Simulation summary

low-cristobalite SiO2(101) (single-silanol coverage: 4.9 nm⁻²), band of the O-H stretch of weakly hydrogen-bonded OH bonded to Si (one mode per cell) at the reacting site after the step Si-O-H* + HfCl4 → Si-O-HfCl3* + HCl (earlier: SiCl4 binds at O-H and loses Cl as HCl, then H2O replaces the grafted group's Cl with OH, releasing HCl (three times)), 1.6 nm² per periodic cell by rev-vdW-DF2 (remark: such values missed their lab check in r2SCAN+rVV10; the product may have lower forms) => harmonic wavenumber 3455 cm-1